We ran PBEsol + harmonic transition-state theory on rescaled r²SCAN geometries and vibrations on He interstitial migration in Ti (#194) (fast axis [001], p(He) = 1 bar, dilute-limit approximation, compound formation neglected) (remark: not checked against measurements) and found that its log10 permeability in atoms/(m·s) at 100 °C is -24.6, its log10 permeability in atoms/(m·s) at 400 °C is -5.9 and its log10 permeability in atoms/(m·s) at 800 °C is 2.8.
We ran LAK on r²SCAN geometries on an In atom (bonded to 6 O at 2.06 to 2.46 Å) in amorphous indium gallium zinc oxide with an atomic ratio of In:Ga:Zn = 3:1:1 (sample 6, generated by quenching, no defect introduced) (remark: such values missed their lab check, which had only other elements; a learned potential made the glass) and found that its ¹¹⁵In NMR quadrupolar coupling parameter C_Q is -250 MHz.
We ran rev-vdW-DF2 on the band of the symmetric Si-C stretch of CH3 bonded to Si (mixed with the Al-O stretch of O bonded to Al and Si; one mode per cell) at the reacting site after the step O-H* + SiMe3(NMe2) → O-SiMe3* + HNMe2 on a-Al2O3 surface at a coverage of 7.2 OH/nm² (A_cell = 1.1 nm²) (remark: not checked against measurements; one small patch, and a learned potential made the glass; the product may have lower forms) and found that its IR intensity per cell from the dynamic dipole normal to the surface is 4.9 km/mol.
We ran hybrid DFT (HSE06) on a Hg-for-Zr substitution (Hg(Zr)) in m-ZrO2 (charge -1, spin 1/2, about C1 symmetry, nucleus: O with 2 Zr at 2.08 to 2.11 Å and 1 Hg at 2.20 Å, with the most spin) (remark: this charge is never the stable one) and found that its ¹⁷O principal hyperfine coupling constant (smallest in magnitude) is 10.8 MHz, its ¹⁷O A-tensor eigenvalue of intermediate magnitude is 12.7 MHz, its ¹⁷O HFC principal value Aii (greatest in magnitude) is -176 MHz and its core-polarisation term of the isotropic ¹⁷O HFCC is 54.0 MHz.
We ran r²SCAN molecular dynamics on a PKA on the O sublattice of HfO2 (monoclinic (baddeleyite), β = 99° with a < b < c, 3-coordinated by Hf, N = 192, T = 0 K, recoil direction d = [1 -0.98 0.34], 17° from the direction to a bonded neighbour, 0.6 Å miss distance from the Hf atom 2.0 Å ahead) and found that its maximum PKA displacement at a recoil energy of 11.9 eV is 1.68 angstrom, its maximum PKA displacement at a recoil energy of 14.3 eV is 1.86 angstrom, its maximum PKA displacement at a recoil energy of 17.2 eV is 2.01 angstrom, its maximum PKA displacement at a recoil energy of 20.6 eV is 2.15 angstrom, its maximum PKA displacement at a recoil energy of 24.8 eV is 2.28 angstrom and its maximum PKA displacement at a recoil energy of 29.7 eV is 2.42 angstrom.
When the H–H complex (H(i)–H(i)) in cubic Y2O3 (#206) (charge 0, C1 symmetry, local vibrational mode: the 3rd highest of 6) is calculated with RPBE at r²SCAN's lattice (remark: the structure may be metastable in r2SCAN), the harmonic frequency is 1111 cm-1.
We ran DFT (r2SCAN) on substitutional Pd (Pd(C)) in diamond (C) (M_tot = 0 μ_B at q = +2, M_tot = 1 μ_B at q = +1) (remark: this method missed its lab check) and found that its charge-state transition level (2+/+) referenced to the VBM is 0.64 eV and its charge-state transition level (2+/+) under the CBM is 3.72 eV.
We ran rev-vdW-DF2//r²SCAN+rVV10 on the reaction Si(SCH3)* + CH3SH(g) → Si(SCH3)2* + H* (on O) at a top Si atom (originally bonded to 4 O) on a-SiO2 carrying 1.4 free OH nm⁻² (A = 1.45 nm² per surface cell) (remark: not checked against measurements; a state may be metastable; another Si also takes a fifth neighbour, which the equation doesn't show; one patch of a glass that a learned potential made; the site is in a strained three-membered ring; the surface is metastable, as it has a lower form) and found that its reaction energy of ligand uptake is -0.29 eV.
We ran optB88-vdW//rev-vdW-DF2 on CH2CH2OH(ads) on Ru(0001) precovered with cyclopentadienyl (Cp) groups at 1.9 per nm² (lateral cell area: 1.59 nm²) (remark: the same calculation in rev-vdW-DF2 missed its lab check on clean surfaces) and found that its formation energy referenced to gas-phase CH4, H2O and H2 is 1.36 eV.
We ran DFT (r2SCAN) on heavily doped InGaZnO4 (R3m) in which 1.4×10²¹ selenium atoms per cm³ replace 11.1% of the gallium atoms (layered Ga/Zn ordering, periodically repeated neutral impurities of Cs symmetry, r2SCAN lattice of the pure host crystal, spin-orbit coupling not included) (remark: not checked against measurements; another form is close in energy, and other methods may prefer it) and found that its calculated mean energy of the second-lowest minority-spin impurity band in the gap above the valence band edge is 2.04 eV, its calculated lower band edge of the second-lowest minority-channel impurity band in the gap above EV is 1.98 eV, its calculated E_top − E_VBM of the second-lowest minority-spin impurity band in the gap is 2.07 eV, its occupancy of the second-lowest minority-spin band of impurity states in the forbidden gap is 0.0 %, its localization on Se of the next-to-lowest minority-spin impurity band in the gap is 50 % and its proportion of the second-lowest in-gap impurity band localised on the neighbours of Se (minority spin) is 31 %.
When a Ga atom (neighbours O at 1.80, 1.89 and 1.89 Å; nearest metal In at 2.85 Å; 2.37 Å from the defect) with the most spin in its sphere at an O vacancy holding one H (charge 0; as H on metal; the missing O was bonded to 2 In, 1 Ga and 1 Zn; nearest metals In at 2.0 Å, Zn at 2.2 Å, Ga at 2.4 Å, In at 2.9 Å and Ga at 3.5 Å) in amorphous indium gallium zinc oxide with an atomic ratio of In:Ga:Zn = 2:3:1 is calculated with DFT (r2SCAN) (remark: a learned potential made the glass; it may ionize in a larger cell; this form is never the stable one in HSE06), the atomic s spin population ρs in the PAW sphere is 0.081 electrons, the p component of the local spin magnetization in the PAW sphere is 0.099 electrons and the d spin density integrated over the atom's PAW sphere is 0.015 electrons.
We ran r²SCAN+rVV10 on a free-standing β-Ga2O3 (100) slab (C2/m phase) with 6 cation layers (1 Al on Ga sites per 35 Å² surface cell, in the first cation layer, 2×1 supercell, bare, hkl referred to 12.2 × 3.0 × 5.8 Å) (remark: not checked against measurements) and found that its mean doping-induced bond-vector change in cation layer 1 from the dopant-side face is 0.04 angstrom, its mean doping-induced bond-vector change in cation layer 2 from the dopant-side face is 0.02 angstrom, its mean doping-induced bond-vector change in cation layer 3 from the dopant-side face is 0.01 angstrom, its mean doping-induced bond-vector change in cation layer 4 from the dopant-side face is 0.00 angstrom, its mean doping-induced bond-vector change in cation layer 5 from the dopant-side face is 0.00 angstrom and its mean doping-induced bond-vector change in cation layer 6 from the dopant-side face is 0.00 angstrom.
When a Ga atom (with a share of the trapped electrons; neighbours O at 1.84, 1.97 and 1.98 Å; nearest metal Ga at 2.41 Å; 3.88 Å from the defect) at interstitial H (charge -1; as a hydroxyl; nearest metals Ga at 2.4 Å, Ga at 2.6 Å, Ga at 2.7 Å, Zn at 3.0 Å and Ga at 3.2 Å) in amorphous Ga-Zn-O with Ga:Zn = 5:1 is calculated with DFT (r2SCAN) (remark: a learned potential made the glass; metals trap two of the electrons), the increase in s-electron count within the atomic sphere relative to the same atom without the defect is 0.14.
We ran PBEsol on rescaled r²SCAN geometries on a freestanding 1.45-nm-thick (010)-oriented thin film of PtSi (#62) (number of atomic layers: 8, T: 300 K, transport axis: [001]) (remark: not checked against measurements) and found that its ballistic conductance per unit width at E − EF = -0.2 eV is 5.43 G₀/nm, its ballistic conductance per unit width at E − EF = -0.1 eV is 5.80 G₀/nm, its ballistic conductance per unit width at E − EF = +0.1 eV is 6.07 G₀/nm and its ballistic conductance per unit width at E − EF = +0.2 eV is 5.85 G₀/nm.
When the aqueous cleavage of the Ge-Si bond of GeH2-Si on an edge of a ten-atom cage cut from silicon and capped with H, as on a (100) face, with Si elsewhere (a cluster model of SiGe) by HF2⁻ (reactants plus 3 explicit H2O, etchant conc. 1 M, direct non-adduct route) is calculated with PBE0-D3(BJ)/SMD//B3LYP-D4 (remark: this method missed its lab check), the ΔG(separated reactants → reactant complex) at 25 °C is 27.0 kJ/mol, the ΔG‡ relative to separated reactants (Ge-F forming, Ge-Si breaking, H transfer, 25 °C) is 165.7 kJ/mol and the G(product complex) − G(separated reactants) at 25 °C is 60.8 kJ/mol.
When Ru randomly substituted for Cu in CuAl2 (#140) (19% of Cu sites, equivalent to 6.2 per 100 total lattice sites) is calculated with DFT-PBEsol, the Fermi-level DOS per atom is 0.39 states/(eV atom).
We ran binary-encounter-Bethe (BEB) theory on G0W0 levels//ωB97X-D3(BJ) on gaseous BH3(PH3) (name: trihydrido(phosphine)boron) (remark: this method missed its lab check) and found that its maximum total EI cross section is 8.36 Å².
We ran RPBE on tungsten-on-silicon-site plus silicon monovacancy pair in WSi2 (#139) (remark: the same calculation in r2SCAN missed its lab check on diffusion in compounds; a lower path may exist; uses lower magnetic states in which it wasn't relaxed) and found that its activation energy for migration along [001] is 3.11 eV.
We ran HSE06-D3(BJ)//r²SCAN+rVV10 on the ligand transfer Cl* + Sn(acac)2 → acac* + SnCl(acac), which hands acac to a top Zn atom (originally bonded to 4 Cl) on (100) surface of δ-ZnCl2 (A = 1.82 nm² per surface cell) (remark: r2SCAN+rVV10 missed its lab check on barriers; a lower path may exist; no saddle was found) and found that its activation energy from the adsorbed state is 1.08 eV.
When zinc-doped silicon (Fd-3m) with a substitutional dopant concentration of 7.7×10²⁰ cm⁻³ (1.56 at.%) (periodically doped with neutral impurities, r2SCAN cell parameters from before doping, excluding SOC) is calculated with TASK on r²SCAN geometries (remark: the same calculation in HSE06 missed its lab check; the band is ill-defined at some k-points; the mass is rough, as the band is strongly mixed), the optical (conductivity) effective mass of holes is 0.398 m0 and the unscreened plasma frequency is 2.32 eV.
We ran DFT (r2SCAN) on an O atom (bonded to 1 In and 3 Zn; 3.84 Å from the defect) at interstitial H (charge -1; as a hydroxyl; nearest metals Ga at 2.3 Å, Zn at 2.5 Å, Zn at 3.0 Å, In at 3.2 Å and Zn at 3.4 Å) in amorphous In-Ga-Zn oxide (In:Ga:Zn = 1:3:2) (remark: such values missed their lab check; a learned potential made the glass; metals trap two of the electrons, and in HSE06 such forms are almost never as stable as charge +1) and found that its ¹⁷O quadrupole coupling constant (C_Q) is -2.04 MHz and its quadrupolar asymmetry is 0.31.
When a surface Ti atom (bonded to 5 O, and to N of the adsorbate; 0.7 Å below the adsorbate-free surface's top heavy atom) beside intact adsorbed pyridine on bare (101) surface of anatase TiO2 (coverage = 0.86/nm2) is calculated with r²SCAN on r²SCAN+rVV10 geometries, the ground-state Bader charge of Ti is 2.30 e and the Bader charge of Ti with the core hole (hole charge included) is 2.09 e.
We ran hybrid DFT (HSE06) on interstitial W in zinc-blende GaAs (F-43m) (net spin 1 μB at charge +1 and 0 μB at charge 0) (remark: such barriers missed their lab check, and real ones can be far lower) and found that its Eb,n (classical, CC diagram, q = +1 before capture) is 0.17 eV, its activation barrier for capture of an electron at charge +1, Marcus model is 0.08 eV and its hole capture barrier from Marcus theory (initial charge state 0) is 0.84 eV.
We ran r²SCAN+rVV10 on a vacuum-separated ZrO2 (101) slab containing 6 cation planes and constructed from the tetragonal structure (space group P42/nmc) (indexed on a 3.6 × 3.6 × 5.2 Å cell, with 2 H2O taken up on each face, doped with 1 Ti for Zr per 45 Å² cell, dopants in the middle layers) (remark: not checked against measurements; sensitive to the arrangement of H; the k-mesh can miss a band edge) and found that its ionization energy averaged over both surfaces is 6.87 eV, its mean electron affinity of the two faces is 3.13 eV and its calculated E_gap (counting any surface states) is 3.74 eV.